formula; case; functional; Si–Ge(leaving group) Wiberg bond index; partial charge on the central Si from IAO population analysis [e]; charge of the departing Ge atom in the intrinsic atomic orbital basis [e]; Wiberg bond order of the Si–O bond being formed
first transition state of the OH⁻ (with N(CH3)4⁺) cleavage of the Si-Ge bond in Si(GeH3)3-GeH3, a cluster model of SiGe, in water; "3 further explicit waters, etchant at 1 mol/L, its parts already together, associative path; at this point: Si-O forms"; ωB97M-V/SMD//B3LYP-D4; 0.85; 0.18; 0.08; 0.17